Computed values

orthorhombic CaCl2(010) with a SiO2(110) (I-42d) overlayer
functional: r²SCAN+rVV10 with HSE06 band edges
barrier height for holes going from the film to the substrate: -1.14 eV
barrier height for electrons going from the substrate to the film: -0.36 eV

tetragonal CdSnP2(100) with a tetragonal BaTe3(001) overlayer
functional: r²SCAN+rVV10 with HSE06 band edges
barrier height for holes going from the film to the substrate: -0.23 eV
barrier height for electrons going from the substrate to the film: -0.05 eV

P-3m1 La2O2S(0001) on C2/c Y2SiO5(10-1)
functional: r²SCAN+rVV10 with HSE06 band edges
barrier height for holes going from the film to the substrate: 1.52 eV
barrier height for electrons going from the substrate to the film: -0.96 eV

rhombohedral BaTiO3(11-20) with a cubic ZrOS(110) overlayer
functional: r²SCAN+rVV10 with HSE06 band edges
barrier height for holes going from the film to the substrate: 1.91 eV
barrier height for electrons going from the substrate to the film: 1.72 eV